First-principles data

monoclinic Br6K5Rb (Cm, monoclinic) was studied in DFT (LDA) (remark: doubtful), where its directional harmonic mean hole mass ⟨1/m_h*⟩⁻¹ equals 1.221 m₀.
tetragonal FePt5Zn4 (P4/mmm, tetragonal) was studied in HISS, where its electronic density of states near the Fermi level (within about 0.2 eV) equals 0.195 states/eV per atom, its spin polarisation near the Fermi level equals -3.93 % and its largest local magnetic moment (spin contribution) equals 3.514 μB.